orthorhombic TiNiPt2AlGa (space group Pmm2) (2 + 2 superlattice) was studied in HSE12, where its electronic DOS in a window of about ±0.4 eV centered on the Fermi energy equals 0.444 states/eV per atom. Within r2SCAN+rVV10, MgZnS2 (space group P3m1) (1 + 1 superlattice) is found to have a directionally averaged hole effective mass (harmonic mean) of 0.544 m₀. Within SevenNet-0 (machine-learned potential), orthorhombic Pd5Pt5Ru2 (space group Pmmm) (1 + 1 superlattice) is found to have a compression modulus of 190 GPa. Within r2SCAN, orthorhombic Mg4TiIn (space group Amm2) is found to have an electronic DOS in a window of about ±0.4 eV centered on the Fermi energy of 0.585 states/eV per atom, a spin polarization around the Fermi energy of 9.84 % and a max. atomic spin moment m_s of 1.170 μB. tetragonal NbCu2Al (space group P4/mmm) was studied in HLE17, where its electronic DOS in a window of about ±0.4 eV centered on the Fermi energy equals 0.552 states/eV per atom. Within r2SCAN, monoclinic ordered HfZr0.5Ti0.5N (space group Pm) (1 + 1 superlattice) is found to have a mean atomic volume of 15.0 Å3/atom. ZrNbMo2Si2 (space group Pmn21) was studied in TASK, where its electronic DOS in a window of about ±0.4 eV centered on the Fermi energy equals 0.527 states/eV per atom. Ir2PtNi (space group I-4m2) was studied in HSE06, where its ΔH_f equals 0.06 eV atom⁻¹. Within PET-OMat-S (machine-learned potential), tetragonal SrAgIn2Sn (space group I4mm) is found to have a mean atomic volume of 27.9 Å3/atom. Within r2SCAN, rhombohedral SmScAs2 (space group R-3m) is found to have an electronic DOS in a window of about ±0.4 eV centered on the Fermi energy of 0.707 states/eV per atom, a spin polarization around the Fermi energy of 69.11 % and a max. atomic spin moment m_s of 5.112 μB. Within PBEsol, orthorhombic FePtMn2Ni4 (space group Amm2) is found to have a ΔH_f of -0.03 eV atom⁻¹. hexagonal LiTaO2 (space group P63/mmc) was studied in TASK, where its electron effective mass m* equals 1.44 m₀. Within HSE06+D3, triclinic InHS (space group P-1) is found to have a D_calc of 3.611 g/cm³, an average nearest-neighbour interatomic distance of 1.926 Å, a unit-cell edge length a of 3.874 Å, a length of lattice vector b of 3.874 Å, a lattice parameter c of 10.47 Å and an average distance between S and its 3 nearest neighbours of 2.517 Å. CoPt2 (space group I4/mmm) was studied in r2SCAN, where its D_calc equals 17.70 g/cm³, its average nearest-neighbour interatomic distance equals 2.633 Å, its unit-cell edge length a equals 2.711 Å, its lattice parameter c equals 11.47 Å and its average distance between Co and its 12 nearest neighbours equals 2.659 Å. triclinic MnZnMo2O8 (space group P-1) (2 + 2 superlattice) was studied in r2SCAN, where its total magnetic moment per atom equals 0.42 μB/atom. La2NiPtGe4 (space group Amm2) (1 + 1 superlattice) was studied in HSEsol, where its electronic DOS in a window of about ±0.4 eV centered on the Fermi energy equals 0.317 states/eV per atom.